Compound & Space group & Case & Theory & Isotropic average of the lattice thermal conductivity κ_l at 300 K from MLP-based BTE calculations [W/(m·K)] & Phonon thermal conductivity in the direction of highest conductivity at 300 K from Boltzmann transport calculations with an ML potential [W/(m·K)] & Smallest principal value of the MLIP-based BTE lattice thermal conductivity tensor at 300 K [W/(m·K)] & max-to-min anisotropy ratio of the phonon thermal conductivity at 300 K from BTE calculations with a machine-learned force field & Mean phonon thermal conductivity κ_ph at 300 K for isotopically pure material (Boltzmann transport, machine-learned force field) [W/(m·K)] & Phonon ⟨Γ/ω⟩ at 300 K (MLIP, BTE) [%] & lab value \\
\hline
K4CaZnO4 & I222 & temperature: 300 & Boltzmann equation in PET-MAD (on a structure that the potential relaxed and DFT didn't) & 1.40 & 1.70 & 1.10 & 1.64 & 1.40 & 7.8 & - \\
CaSc2S4 & No. 12 & temperature: 300 & Boltzmann equation in PET-MAD, on a structure that the potential relaxed and DFT didn't & 6.18 & 8.32 & 4.13 & 2.02 & 6.23 & 1.3 & - \\
YBO3 & R-3c & temperature: 300, grain: 20 & Boltzmann equation in PET-MAD, on a structure that the potential relaxed and DFT didn't & 6.83 & 7.17 & 6.66 & 1.08 & 6.90 & 1.9 & - \\
BeTh3As2O4 & No. 119 & temperature: 300 & Boltzmann equation in PET-MAD, on a structure that the potential relaxed and DFT didn't & 7.00 & 8.98 & 3.05 & 2.95 & 7.01 & 1.4 & - \\
Ca2CuNSe & No. 123 & temperature: 300 & Boltzmann equation in PET-MAD, on a structure that the potential relaxed and DFT didn't & 6.72 & 10.53 & 4.82 & 2.19 & 6.96 & 1.7 & - \\
Ca2BeAs2 & No. 187 & temperature: 300 & Boltzmann equation in PET-MAD, on a structure that the potential relaxed and DFT didn't & 4.98 & 6.37 & 2.22 & 2.86 & 5.00 & 1.8 & - \\
AgLaTe2 & No. 19 & temperature: 300 & Boltzmann equation in PET-MAD, on a structure that the potential relaxed and DFT didn't & 0.84 & 0.93 & 0.77 & 1.21 & 0.84 & 4.3 & - \\
CaMgSi & Pnma & temperature: 300 & Boltzmann equation in PET-MAD, on a structure that the potential relaxed and DFT didn't & 5.43 & 5.80 & 5.06 & 1.15 & 5.61 & 1.0 & - \\
AgInSnS4 & No. 74 & temperature: 300 & Boltzmann equation in PET-MAD, on a structure that the potential relaxed and DFT didn't & 1.18 & 1.36 & 0.98 & 1.38 & 1.18 & 4.3 & - \\
ScTaO4 & C2/m & temperature: 300 & Boltzmann equation in PET-OMAD, on a structure that the potential relaxed and DFT didn't & 9.05 & 13.96 & 5.90 & 2.37 & 9.06 & 2.0 & - \\
CsTaWN4 & No. 173 & temperature: 300 & Boltzmann equation in PET-OMAD, on a structure that the potential relaxed and DFT didn't & 1.33 & 1.86 & 1.07 & 1.73 & 1.34 & 7.4 & - \\
Na2HgSnSe4 & No. 31 & temperature: 300 & Boltzmann equation in PET-MAD, on a structure that the potential relaxed and DFT didn't & 0.47 & 0.60 & 0.36 & 1.68 & 0.47 & 7.3 & - \\
BaSc2F8 & No. 12 & temperature: 300 & Boltzmann equation in PET-OMAD (on a structure that the potential relaxed and DFT didn't) & 2.80 & 3.40 & 2.20 & 1.56 & 2.80 & 4.6 & - \\
ZrRuTe & F-43m & temperature: 300 & Boltzmann equation in PET-OMat, on a structure that the potential relaxed and DFT didn't & 17.18 & 17.18 & 17.18 & 1.00 & 19.00 & 0.3 & - \\
hydrophilite (calcium dichloride) & - & temperature: 300 & Boltzmann equation in PET-OMAD (on a structure that the potential relaxed and DFT didn't) & 1.60 & 1.70 & 1.40 & 1.29 & 1.60 & 5.7 & thermal conductivity = 0.04 W/(cm K), or 4 W/(m K) \\
TlSbO3 & No. 163 & temperature: 300 & Boltzmann equation in PET-MAD, on a structure that the potential relaxed and DFT didn't & 3.20 & 4.54 & 0.52 & 8.72 & 3.22 & 1.6 & - \\
KTa(BO3)2 & No. 148 & temperature: 300 & Boltzmann equation in PET-MAD, on a structure that the potential relaxed and DFT didn't & 2.72 & 3.56 & 1.02 & 3.50 & 2.74 & 3.8 & - \\
ReAuP4 & No. 12 & temperature: 300 & Boltzmann equation in PET-MAD, on a structure that the potential relaxed and DFT didn't & 7.76 & 10.10 & 4.94 & 2.05 & 7.77 & 1.1 & - \\
BaB2O3F2 & No. 157 & temperature: 300 & Boltzmann equation in PET-OMat (on a structure that the potential relaxed and DFT didn't) & 5.40 & 6.50 & 3.40 & 1.90 & 5.50 & 1.8 & - \\
Zn2Pd3O8 & No. 12 & temperature: 300 & Boltzmann equation in PET-MAD, on a structure that the potential relaxed and DFT didn't & 24.85 & 34.11 & 9.46 & 3.61 & 25.72 & 0.9 & - \\
ZrCuSiAs-type LaZnAsO & - & temperature: 300 & Boltzmann equation in PET-MAD (on a structure that the potential relaxed and DFT didn't) & 5.80 & 7.50 & 2.40 & 3.06 & 5.80 & 2.2 & - \\
ScSbO4 & P2/c & temperature: 300 & Boltzmann equation in PET-MAD, on a structure that the potential relaxed and DFT didn't & 14.89 & 17.34 & 13.24 & 1.31 & 14.94 & 1.1 & - \\
ZnBe2N2 & No. 166 & temperature: 300 & Boltzmann equation in PET-MAD, on a structure that the potential relaxed and DFT didn't & 50.23 & 58.13 & 34.44 & 1.69 & 57.56 & 0.7 & - \\
ZrI2F2 & No. 139 & temperature: 300 & Boltzmann equation in PET-MAD, on a structure that the potential relaxed and DFT didn't & 3.28 & 4.39 & 1.05 & 4.17 & 3.34 & 3.2 & - \\